Simulation summary

ωB97M-V//ωB97X-D3(BJ) run on dissociation of CHCl2Br into CHCl2 and Br in the gas phase (remark: not checked against measurements) finished: BDE at 0 K = 2.44 eV
CCSD(T)//ωB97X-D3(BJ) run on gas-phase dissociation AlH(SMe) → Al(SMe) + H (remark: not checked against measurements) finished: BDE at 0 K = 1.79 eV
CCSD(T)//ωB97X-D3(BJ) run on dissociation of MoO2ClBr into MoO2Br and Cl in the gas phase (remark: not checked against measurements; some of this molecule's thresholds have a large triples correction) finished: BDE at 0 K = 4.19 eV
B2GP-PLYP-D3(BJ)//ωB97X-D3(BJ) run on gas-phase dissociation c-C4HF7 → C4HF6 (SMILES F[C]1C(F)C(F)(F)C1(F)F) + F, parent molecule: heptafluorocyclobutane (remark: not checked against measurements) finished: BDE at 0 K = 4.82 eV
r²SCAN-D4//ωB97X-D3(BJ) run on the gas-phase dissociation CoOCl → CoO + Cl (remark: not checked against measurements) finished: BDE at 0 K = 4.24 eV
CCSD(T)//ωB97X-D3(BJ) run on dissociation of SiFCl into SiCl and F in the gas phase (remark: not checked against measurements) finished: BDE at 0 K = 6.34 eV
r²SCAN-D4//ωB97X-D3(BJ) run on dissociation of BH2I into BHI and H in the gas phase (remark: not checked against measurements) finished: BDE at 0 K = 4.19 eV
PBE0-D3(BJ)//ωB97X-D3(BJ) run on the gas-phase dissociation isoprene → CH3C(CH2)CCH2 + H, parent molecule: 2-methyl-1,3-butadiene (remark: not checked against measurements) finished: BDE at 0 K = 4.07 eV
PBE0-D3(BJ)//ωB97X-D3(BJ) run on reaction Ni(CO)2(N2)(g) → Ni(CO)(N2)(g) + CO(g) (remark: not checked against measurements) finished: BDE at 0 K = 1.37 eV
PBE0-D3(BJ)//ωB97X-D3(BJ) run on gas-phase dissociation AlMe(NH2) → AlMe + NH2 (remark: not checked against measurements) finished: BDE at 0 K = 3.03 eV
r²SCAN-D4//ωB97X-D3(BJ) run on gas-phase dissociation RuCpEt(CO) → RuEt(CO) + Cp (remark: not checked against measurements) finished: BDE at 0 K = 3.98 eV
ωB97M-V//ωB97X-D3(BJ) run on dissociation of IrOBr3 into IrOBr2 and Br in the gas phase (remark: not checked against measurements) finished: BDE at 0 K = 1.58 eV
B2GP-PLYP-D3(BJ)//ωB97X-D3(BJ) run on dissociation of InF2Cl into InFCl and F in the gas phase (remark: not checked against measurements) finished: BDE at 0 K = 4.36 eV
r²SCAN-D4//ωB97X-D3(BJ) run on gas-phase dissociation SiCl3(Me-amd) → SiCl3 + Me-amd, Me-amd: N,N'-dimethylacetamidinato (remark: not checked against measurements) finished: BDE at 0 K = 3.98 eV
CCSD(T)//ωB97X-D3(BJ) run on dissociation of CoO2 into CoO and O in the gas phase (remark: not checked against measurements; a ground state's spin is unsure) finished: BDE at 0 K = 3.28 eV
ωB97M-V//ωB97X-D3(BJ) run on reaction Ir(CO)(N2)(g) → Ir(N2)(g) + CO(g) (remark: not checked against measurements) finished: BDE at 0 K = 2.74 eV
ωB97M-V//ωB97X-D3(BJ) run on reaction MgO(g) → Mg(g) + O(g) (remark: not checked against measurements; spin-contaminated) finished: BDE at 0 K = 2.10 eV
r²SCAN-D4//ωB97X-D3(BJ) run on gas-phase dissociation GeCl3(NHtBu) → GeCl3 + NHtBu (remark: not checked against measurements) finished: BDE at 0 K = 3.07 eV
CCSD(T)//ωB97X-D3(BJ) run on the gas-phase dissociation SiClBr2 → SiBr2 + Cl (remark: not checked against measurements) finished: BDE at 0 K = 2.80 eV
B2GP-PLYP-D3(BJ)//ωB97X-D3(BJ) run on gas-phase dissociation MoO2(acac)2 → MoO(acac)2 + O, acac: acetylacetonato (remark: not checked against measurements) finished: BDE at 0 K = 5.73 eV
ωB97M-V//ωB97X-D3(BJ) run on dissociation of CoOCl2 into CoOCl and Cl in the gas phase (remark: not checked against measurements; the double hybrid and the other functionals disagree) finished: BDE at 0 K = 1.59 eV
r²SCAN-D4//ωB97X-D3(BJ) run on dissociation of SiHClI2 into SiHI2 and Cl in the gas phase (remark: not checked against measurements) finished: BDE at 0 K = 4.33 eV
r²SCAN-D4//ωB97X-D3(BJ) run on gas-phase dissociation Ru(C4H6)(CO)2 → Ru(CO)2 + 1,3-C4H6, ligand: butadiene (remark: not checked against measurements) finished: BDE at 0 K = 2.78 eV
r²SCAN-D4//ωB97X-D3(BJ) run on dissociation of AlH(PH3) into Al(PH3) and H in the gas phase (remark: not checked against measurements) finished: BDE at 0 K = 2.81 eV
ωB97M-V//ωB97X-D3(BJ) run on reaction RuCl2(CO)2(g) → RuCl2(CO)(g) + CO(g) (remark: not checked against measurements) finished: BDE at 0 K = 1.39 eV
r²SCAN-D4//ωB97X-D3(BJ) run on gas-phase dissociation SeMe(NHMe) → Se(NHMe) + CH3 (remark: not checked against measurements) finished: BDE at 0 K = 2.03 eV
r²SCAN-D4//ωB97X-D3(BJ) run on gas-phase dissociation WF5(OtBu) → WF5 + OtBu (remark: not checked against measurements) finished: BDE at 0 K = 4.29 eV
ωB97M-V//ωB97X-D3(BJ) run on gas-phase dissociation NiF(acac) → Ni(acac) + F, acac: acetylacetonato (remark: not checked against measurements) finished: BDE at 0 K = 4.63 eV
ωB97M-V//ωB97X-D3(BJ) run on gas-phase dissociation GeCl3(OPh) → GeCl3 + OPh (remark: not checked against measurements) finished: BDE at 0 K = 2.82 eV
r²SCAN-D4//ωB97X-D3(BJ) run on the gas-phase dissociation ZrF4(NMe3) → ZrF4 + NMe3 (remark: not checked against measurements) finished: BDE at 0 K = 1.12 eV
ωB97M-V//ωB97X-D3(BJ) run on the gas-phase dissociation CF3C≡CH → CF3 + C2H, parent molecule: 3,3,3-trifluoropropyne (remark: not checked against measurements) finished: BDE at 0 K = 5.52 eV
PBE0-D3(BJ)//ωB97X-D3(BJ) run on the gas-phase dissociation ZrCp(NMe2)2 → ZrCp(NMe2) + NMe2 (remark: not checked against measurements) finished: BDE at 0 K = 3.68 eV